First-principles data

r²SCAN+rVV10 run on TlCdFCl2 (space group P21/m) finished: lowest ω_opt(Γ) (< 0 if imaginary) = 36.20 1/cm
PET-OMAD-S (machine-learned potential) run on InGa4Sb5 (space group I-4) finished: lowest ω_opt(Γ) (< 0 if imaginary) = 54.27 1/cm, average lattice thermal conductivity at room temperature = 12.17 W/(m·K), lattice thermal conductivity perpendicular to the c axis at room temperature = 12.37 W/(m·K), lattice thermal conductivity in the c direction at room temperature = 11.78 W/(m·K), orientation-averaged phonon thermal conductivity at room temperature for isotopically pure material = 12.27 W/(m·K) [observed: Ga0.8In0.2Sb (alloy, F-43m): thermal conductivity 0.068 W/(cm K) (polycrystal, 300 K)]